Calculated properties

- B2 TiTc: linear response in r²SCAN λ_e-ph 0.45
- Nb2PtSe6 (C2/m): linear response in r²SCAN λ_e-ph 0.71
- Li2HgCd (Fm-3m): linear response in PBEsol λ_e-ph 0.52
- Ca2 Ga1 Hg1 (Fm-3m): linear response in PBEsol λ_e-ph 0.47